Computed values

DFT (PBEsol) predicts that Ni-for-Cu substitution at the (211) twin boundary in θ-CuAl₂ (1.36 solute atoms per nm²) (remark: not checked against measurements; may include another fault beside the boundary) has a ΔE_seg, most stable site, referenced to the like site in bulk CuAl₂ (negative for binding) of -0.17 eV.